## CdMgSSe (R3m, rhombohedral), uniaxial strain ε = +0.75% along [0001]
PBEsol results
strain energy E_s: 0.280 meV/atom
longitudinal stress in uniaxial tension (+) or compression (−): 0.475 GPa

## AlIn₃NAs₃ (P3m1, trigonal), +2.4% (0001) biaxial strain, out-of-plane dimension fixed
PET-OMat-S (machine-learned potential) results
strain energy E_s: 11.58 meV/atom
mean in-plane normal stress in the tension-positive convention: 2.986 GPa

## AlGa₇S₈ (P3m1, trigonal), biaxially strained by +2% in the (0001) plane
MACE-MPA-0+D3(BJ) (machine-learned potential) results
strain energy E_s: 7.495 meV/atom
mean in-plane normal stress in the tension-positive convention: 2.555 GPa

## MgGeO₃ (R3, rhombohedral), biaxially strained by -2.4% in the (0001) plane
rigid-ion Morse (force field) results
strain energy E_s: 16.29 meV/atom
mean in-plane normal stress in the tension-positive convention: -11.60 GPa

## HgCdOTe (P-4, tetragonal), +1.5% (001) biaxial strain, out-of-plane dimension fixed
MACE-MPA-0+D3(BJ) (machine-learned potential) results
strain energy E_s: 4.154 meV/atom
mean in-plane normal stress in the tension-positive convention: 1.768 GPa

## Ti₂ZrSi₂ (P4/mbm, tetragonal), uniaxial strain ε = -2% along [001]
PET-OMat-S (machine-learned potential) results
strain energy E_s: 2.629 meV/atom
longitudinal stress in uniaxial tension (+) or compression (−): -2.610 GPa

## Pb₃Sn₃STe₅ (Cm, monoclinic), biaxially strained by -2.4% in the (001) plane
PBEsol results
strain energy E_s: 11.74 meV/atom
mean in-plane normal stress in the tension-positive convention: -2.631 GPa

## wurtzite BeO (P6₃mc, hexagonal), shear strain of +1.8% between the [11-20] and [1-100] directions
MACE-MPA-0 (machine-learned potential) results
strain energy E_s: 0.927 meV/atom
tangential stress: 2.344 GPa

## Cu2NbVO6 (R3), -4.5% uniaxial strain along [0001], other dimensions held
r²SCAN results
strain energy E_s: 14.39 meV/atom
longitudinal stress in uniaxial tension (+) or compression (−): -9.456 GPa

## PtNi₃La₄O₁₀ (P-1, triclinic), biaxially strained by -1% in the (001) plane
PBEsol results
remark: doubtful
strain energy E_s: 2.637 meV/atom
mean in-plane normal stress in the tension-positive convention: -3.210 GPa

## InFe₆Sb (P4/mmm, tetragonal), biaxially strained by +2.4% in the (001) plane
PET-OMat-S (machine-learned potential) results
strain energy E_s: 5.753 meV/atom
mean in-plane normal stress in the tension-positive convention: 2.348 GPa

## Sc₈C₂N₂Se₃S (C2/m, monoclinic), biaxially strained by -1.5% in the (001) plane
SevenNet-l3i5 (machine-learned potential) results
strain energy E_s: 4.972 meV/atom
mean in-plane normal stress in the tension-positive convention: -3.430 GPa

## CS₂ (Pa-3, cubic), biaxially strained by +1.6% in the (001) plane
SevenNet-l3i5+D3(BJ) (machine-learned potential) results
strain energy E_s: 0.160 meV/atom
mean in-plane normal stress in the tension-positive convention: 0.072 GPa

## Zn₄CdSe₄Te (R3m, rhombohedral), +2% (0001) biaxial strain, out-of-plane dimension fixed
Stillinger-Weber (force field) results
strain energy E_s: 10.49 meV/atom
mean in-plane normal stress in the tension-positive convention: 3.223 GPa

## Fe (Fm-3m, cubic), shear strain of +1.2% between the [001] and [110] directions
MACE-MPA-0 (machine-learned potential) results
strain energy E_s: 0.561 meV/atom
tangential stress: 1.437 GPa

## Bi₆S₂Te₇ (C2/m, monoclinic), -4.5% (100) biaxial strain, out-of-plane dimension fixed
GFN1-xTB (tight binding) results
strain energy E_s: 73.57 meV/atom
mean in-plane normal stress in the tension-positive convention: -10.25 GPa

## SnZnSb₂ (I-42d, tetragonal), uniaxial strain ε = +1.5% along [100]
vdW-DF-C09 results
strain energy E_s: 0.832 meV/atom
longitudinal stress in uniaxial tension (+) or compression (−): 0.564 GPa

## higher manganese silicide Mn₄Si₇, +1.6% [001] uniaxial strain, lateral dimensions fixed
r²SCAN results
strain energy E_s: 3.682 meV/atom
longitudinal stress in uniaxial tension (+) or compression (−): 6.237 GPa

## pyrite-type PbO₂, uniaxial strain ε = +3% along [111]
r²SCAN results
strain energy E_s: 6.481 meV/atom
longitudinal stress in uniaxial tension (+) or compression (−): 5.558 GPa

## Al₂GaP₃ (Cc, monoclinic), +2% [100] uniaxial strain, lateral dimensions fixed
SevenNet-0 (machine-learned potential) results
strain energy E_s: 3.284 meV/atom
longitudinal stress in uniaxial tension (+) or compression (−): 2.537 GPa

## Ca₃SiO (Imma, orthorhombic), uniaxial strain ε = -1% along [100]
MS-B86bl results
strain energy E_s: 0.858 meV/atom
longitudinal stress in uniaxial tension (+) or compression (−): -1.238 GPa

## Sn₄Ni₃ (C2/m, monoclinic), -3.6% [100] uniaxial strain, lateral dimensions fixed
r²SCAN results
strain energy E_s: 15.87 meV/atom
longitudinal stress in uniaxial tension (+) or compression (−): -8.250 GPa

## CaCd₃O₄ (Cmmm, orthorhombic), biaxially strained by +0.5% in the (001) plane
optB88-vdW results
strain energy E_s: 0.502 meV/atom
mean in-plane normal stress in the tension-positive convention: 1.182 GPa

## PtBaK₂O₄ (I-4m2, tetragonal), biaxially strained by +1% in the (001) plane
SevenNet-0 (machine-learned potential) results
strain energy E_s: 1.758 meV/atom
mean in-plane normal stress in the tension-positive convention: 1.485 GPa

## Ni₂AuCuCo (P4mm, tetragonal), biaxially strained by -1.6% in the (001) plane
EAM (force field) results
strain energy E_s: 2.179 meV/atom
mean in-plane normal stress in the tension-positive convention: -1.887 GPa

## CdPbSTe (R3m, rhombohedral), +3% (0001) biaxial strain, out-of-plane dimension fixed
MACE-MPA-0 (machine-learned potential) results
strain energy E_s: 14.02 meV/atom
mean in-plane normal stress in the tension-positive convention: 2.194 GPa

## Ti2NbCo6Ni3 (R3m), +1% biaxial strain in the (11-20) plane, other dimensions held
PET-OMat-S (machine-learned potential) results
strain energy E_s: 3.237 meV/atom
mean in-plane normal stress in the tension-positive convention: 4.290 GPa

## MnRhCoGe (F-43m), +2% uniaxial strain along [111], other dimensions held
PET-OMat-S (machine-learned potential) results
strain energy E_s: 4.544 meV/atom
longitudinal stress in uniaxial tension (+) or compression (−): 5.423 GPa

## MgHg3S2Se2 (R3m), +2% biaxial strain in the (0001) plane, other dimensions held
PBEsol results
strain energy E_s: 7.790 meV/atom
mean in-plane normal stress in the tension-positive convention: 2.307 GPa

## Cd₂SrAs₂ (P-3m1, trigonal), uniaxial strain ε = -0.8% along [0001]
PBEsol results
strain energy E_s: 0.447 meV/atom
longitudinal stress in uniaxial tension (+) or compression (−): -0.587 GPa

## SnSi7C2Ge6 (R3m), +1.6% biaxial strain in the (0001) plane
PET-OMat-S (machine-learned potential) results
strain energy E_s: 5.444 meV/atom
mean in-plane normal stress in the tension-positive convention: 2.729 GPa

## Ag2CoSnS4 (I-4), -0.5% biaxial strain in the (001) plane
MACE-MPA-0 (machine-learned potential) results
strain energy E_s: 0.150 meV/atom
mean in-plane normal stress in the tension-positive convention: -0.215 GPa